DFT results

Task: estimate the r2SCAN+rVV10 result for orthorhombic HgSb2 (space group Cmcm, orthorhombic).
Answer: permittivity at 633 nm (ε1) -5.7 and permittivity at 633 nm (ε2) 35

Q: What does r²SCAN give for tetragonal Pt3La2GeSi4 (space group P-4m2, tetragonal)?
A: The permittivity at 633 nm (ε1) is 1.2 and the permittivity at 633 nm (ε2) is 20.

Task: estimate the r²SCAN result for tetragonal Zn3CoLa4 (space group P4/mmm, tetragonal).
Answer: permittivity at 633 nm (ε1) -1.5 and permittivity at 633 nm (ε2) 20

Q: What does r²SCAN give for Sc6SbAs2Te3 (space group C2/m)?
A: The permittivity at 633 nm (ε1) is 6.6 and the permittivity at 633 nm (ε2) is 8.5.

Task: estimate the r²SCAN result for Co3Ga (space group Pmmn).
Answer: permittivity at 633 nm (ε1) -14 and permittivity at 633 nm (ε2) 20

Task: estimate the r²SCAN result for orthorhombic GaPdDy (space group Pnma, orthorhombic).
Answer: permittivity at 633 nm (ε1) -6.3 and permittivity at 633 nm (ε2) 13

Task: estimate the r²SCAN result for tetragonal PtRhFe2 (space group P4/mmm, tetragonal).
Answer: permittivity at 633 nm (ε1) -1.6 and permittivity at 633 nm (ε2) 44

Q: What does r²SCAN give for tetragonal Al6TaTi (space group P4/mmm, tetragonal)?
A: The permittivity at 633 nm (ε1) is 16 and the permittivity at 633 nm (ε2) is 24.

Q: What does r²SCAN give for orthorhombic YGe3 (space group Cmcm, orthorhombic)?
A: The permittivity at 633 nm (ε1) is -9.2 and the permittivity at 633 nm (ε2) is 20.

Q: What does r²SCAN give for tetragonal PdNb8Si2Sb4 (space group I-42m, tetragonal)?
A: The permittivity at 633 nm (ε1) is 4.1 and the permittivity at 633 nm (ε2) is 24.

Task: estimate the r²SCAN result for tetragonal Zn4Au3PdSr2 (space group P-4m2, tetragonal).
Answer: permittivity at 633 nm (ε1) -13 and permittivity at 633 nm (ε2) 13

Task: estimate the r²SCAN result for orthorhombic Ga3ZnAg2 (space group Pmm2, orthorhombic).
Answer: permittivity at 633 nm (ε1) -31 and permittivity at 633 nm (ε2) 21

Q: What does r²SCAN give for rhombohedral Sn4Pt3 (space group R-3m, rhombohedral)?
A: The permittivity at 633 nm (ε1) is -3.2 and the permittivity at 633 nm (ε2) is 18.

Task: estimate the r²SCAN result for SrRh2GaSi (space group P4/nmm).
Answer: permittivity at 633 nm (ε1) -6.1 and permittivity at 633 nm (ε2) 14

Q: What does r²SCAN give for ZrRh3Al2 (space group P4/mmm)?
A: The permittivity at 633 nm (ε1) is -0.43 and the permittivity at 633 nm (ε2) is 22.

Q: What does r2SCAN+rVV10 give for rhombohedral Bi2PtTe (space group R-3m, rhombohedral)?
A: The permittivity at 633 nm (ε1) is -28 and the permittivity at 633 nm (ε2) is 21.